Simulation summary

(0001)-oriented α-Al₂O₃ with its surface hydroxylated to 15.3 bridging OH per nm², Al atom (bonded to H and 2 C, and to O of the surface) of intact adsorbed AlHMe2, coverage 0.73 per nm² / PBEsol ΔSCF on r2SCAN+rVV10 geometries (remark: its lab check passed, but had no case like this) / core-level Al 2p3/2 binding-energy shift (relative to the substrate's own line) -0.27 eV
clean (110)-oriented RuAl surface, surface Al atom (bonded to 6 Ru and 3 Al, and to 2 C and Cr of the adsorbate; 0.1 Å below the adsorbate-free surface's top heavy atom) beside reacted Cr(CO)6 (split into C5CrO5 (on Al and Ru) and CO (on Al and Ru)), coverage 1.00 per nm² / PBEsol ΔSCF on r2SCAN+rVV10 geometries (remark: its lab check passed, but had no case like this; other products may be lower) / core-level Al 2p3/2 binding-energy shift (relative to the substrate's own line) 0.64 eV
clean (110)-oriented NiAl surface, surface Al atom (bonded to 6 Ni and 2 Al, and to F and N of the adsorbate; 0.3 Å above the adsorbate-free surface's top heavy atom) beside reacted NF3 (split into N (on Al and Ni) and 3 × F (on Al)), coverage 1.08 per nm² / RPBE ΔSCF on r2SCAN+rVV10 geometries (remark: its lab check passed, but had no case like this; other products may be lower) / core-level Al 2p3/2 binding-energy shift (relative to the substrate's own line) 0.68 eV
clean (101̄0)-oriented AlN surface, surface Al atom (bonded to 3 N, and to Cl of the adsorbate; level with the adsorbate-free surface's top heavy atom) beside intact adsorbed MoO2Cl2, coverage 1.08 per nm² / HSE06 ΔSCF on r2SCAN+rVV10 geometries (remark: its lab check passed, but had no case like this; partly dissociated, with a bond stretched by over 18%; at best metastable, as a reacted form is lower) / core-level Al 2p3/2 binding-energy shift (relative to the substrate's own line) 1.33 eV